Computed values

crystal  system  method  remark  result
OH-terminated α-Al2O3(0001) with 15.3 bridging OH nm⁻²  band of the O-H stretch of hydrogen-bonded OH bonded to two Al (the higher in wavenumber of 2 such; one mode per cell) at the reacting site before the step O-SiMe3* + Al2Me6 → O-Al2Me5* + SiMe4 (earlier: SiMe3(NMe2) binds at O-H and loses NMe2 as HNMe2), 1.4 nm² supercell  rev-vdW-DF2  -  average length of the stretching bonds 0.967 angstrom
hydroxylated m-HfO2(001) with 7.6 bridging OH/nm²  band of the antisymmetric Hf-O stretch of O bonded to three Hf (the highest in wavenumber of 3 such; one mode per cell) at the reacting site before the step O-H* + (O)2HfCl2* → (O)3HfCl* + HCl (earlier: HfCl4 binds at O-H and loses Cl as HCl, then the grafted group loses Cl as HCl to another O-H; one surface proton had also moved), 1.1 nm² supercell  DFT-PBEsol  -  average length of the stretching bonds 1.994 angstrom
β-Si3N4(0001) with 6.0 NH2/nm² and 6.0 NH/nm²  band of the antisymmetric Si-N stretch of N bonded to Hf and two Si (one mode per cell) at the reacting site before the step N-HfCl3* + N2H4 → N-HfCl2(NHNH2)* + HCl (earlier: HfCl4 binds at N-H and loses Cl as HCl), 1.5 nm² supercell  DFT-PBEsol  -  average length of the stretching bonds 1.708 angstrom
clean Mo(110)  band of the antisymmetric Ru-C stretch of CH2 bonded to C and Ru (2 modes per cell) at the reacting site after the step Ru(dmbd)(CO)3 → Ru(dmbd)(CO)2* + CO* (dmbd = 2,3-dimethylbutadiene), 1.1 nm² supercell  r2SCAN+rVV10  the product may have lower forms  average length of the stretching bonds 2.224 angstrom; interatomic force constant along the bond axis, from the Cartesian Hessian 3.7 eV/Å²; portion of the band attributable to the stated motion 20 %
hydroxylated α-cristobalite SiO2(101) (single silanols, 4.9 OH/nm²)  band of the O-H stretch of hydrogen-bonded OH bonded to Si (the higher in wavenumber of 2 such; one mode per cell) at the reacting site after the step O-H* + Hf(OiPr)4 → O-Hf(OiPr)3* + iPrOH, 1.6 nm² supercell  rev-vdW-DF2  the product may have lower forms  average length of the stretching bonds 0.990 angstrom
amorphous InGaZnO4 with a surface OH density of 6.9 nm⁻²  band of the Ga-O stretch of OH bonded to Ga (one mode per cell) at the reacting site after the step O-AlCl2* + H2O → O-AlCl(OH)* + HCl (earlier: AlCl3 monomer binds at O-H and loses Cl as HCl), 1.2 nm² supercell  r2SCAN+rVV10  one small patch, and a learned potential made the glass; the product may have lower forms  average length of the stretching bonds 1.830 angstrom
Si(100)-(2×1), with one H on each dimer atom  band of the C-H stretch of CH bonded to two C (5 modes per cell) at the reacting site after the step Si-H* + SiPh(OMe)3 → Si-SiPh(OMe)2* + MeOH, 1.2 nm² cell  rev-vdW-DF2  the product may have lower forms  average length of the stretching bonds 1.094 angstrom
bare Rh(111)  band of the antisymmetric Ti-Cl stretch of Cl bonded to Rh and Ti (one mode per cell) at the reacting site after the step TiCl4 → TiCl3* + Cl*, 1.0 nm² cell  r2SCAN+rVV10  the product may have lower forms  average length of the stretching bonds 2.318 angstrom; interatomic force constant along the bond axis, from the Cartesian Hessian 7.6 eV/Å²
hydroxylated m-ZrO2(-111) with 4.5 bridging OH/nm²  band of the Hf-O stretch of O bonded to Hf and three Zr (mixed with the Zr-O stretch of O bonded to Hf and three Zr; Hf-O stretch of OH bonded to Hf and two Zr; one mode per cell) at the reacting site after the step O-HfCl3* + H2O → O-HfCl2(OH)* + HCl (earlier: HfCl4 binds at O-H and loses Cl as HCl), 1.3 nm² supercell  rev-vdW-DF2  the product may have lower forms  average length of the stretching bonds 2.163 angstrom
clean Ir(111)  band of the C-H stretch of CH3 bonded to N (the higher in wavenumber of 2 such; 4 modes per cell) at the reacting site after the step Hf(NMe2)4 → Hf(NMe2)3* + NMe2*, 1.0 nm² supercell  DFT-PBEsol  the product may have lower forms  average length of the stretching bonds 1.111 angstrom
clean Ru(0001)  band of the antisymmetric C-H stretch of CH2 bonded to N and Ru (one mode per cell) at the reacting site after the step NMe2* → MeN=CH2* + H* (earlier: NMe2 is adsorbed alone), 1.0 nm² supercell  DFT-PBEsol  the product may have lower forms  average length of the stretching bonds 1.110 angstrom
bare Al(111)  band of the antisymmetric N-C stretch of CH3 bonded to N (mixed with the rock of CH3 bonded to N; the higher in wavenumber of 2 such; one mode per cell) at the reacting site after the step SiMe3* → SiMe2* + Me* (earlier: SiMe3(NMe2) dissociates at its bond to NMe2), 1.1 nm² cell  r2SCAN+rVV10  the product may have lower forms  average length of the stretching bonds 1.478 angstrom; interatomic force constant along the bond axis, from the Cartesian Hessian 17.0 eV/Å²; portion of the band attributable to the stated motion 48 %
(10-10) face of AlN whose topmost Al atoms each carry one NH2 and whose topmost N atoms each carry one H  band of the Al-N stretch of NH2 bonded to Al and Hf (mixed with the antisymmetric Al-N stretch of NH bonded to three Al; one mode per cell) at the reacting site after the step N-H* + HfCl4 → N-HfCl3* + HCl, 0.9 nm² supercell  HSE06-D3(BJ)  the product may have lower forms  average length of the stretching bonds 1.898 angstrom
bare W(110)  band of the Mo-O stretch of O bonded to Mo and two W (mixed with the symmetric W-O stretch of O bonded to Mo and two W; one mode per cell) at the reacting site after the step MoO2Cl2 → MoO2Cl* + Cl*, 1.1 nm² cell  r2SCAN+rVV10  the product may have lower forms  average length of the stretching bonds 1.947 angstrom; interatomic force constant along the bond axis, from the Cartesian Hessian 12.0 eV/Å²; portion of the band attributable to the stated motion 71 %
bare rutile SnO2(110)  band of the Sn-O stretch of O bonded to Hf and two Sn (mixed with the skeletal bend at Hf bonded to three Cl and three O; skeletal bend at Sn bonded to six O; one mode per cell) at the reacting site after the step HfCl4 → HfCl3* + Cl*, 1.3 nm² cell  r2SCAN+rVV10  the product may have lower forms  average length of the stretching bonds 2.121 angstrom; interatomic force constant along the bond axis, from the Cartesian Hessian 5.9 eV/Å²